DFT results

1. monoclinic La7CoPt4 (space group Cm): r²SCAN plasma frequency ω_p 2.23 eV, root mean square (RMS) electron velocity on the Fermi surface 2.80 ×10⁵ m/s, ρ_0 × λ 29.6 ×10⁻¹⁶ Ω m², lowest free-carrier plasma energy 2.06 eV, maximum plasma frequency 2.35 eV, product of resistivity and electron mean free path along the most favourable axis 26.8 ×10⁻¹⁶ Ω m²
2. tetragonal ordered PtSe0.5S0.5 (space group P-4m2): r²SCAN shear modulus 29.6 GPa, E 82.5 GPa, Poisson's ratio (μ) 0.39, mass per unit volume 10.3 g cm⁻³, inverse volume compressibility 121 GPa, universal elastic anisotropy index 3.4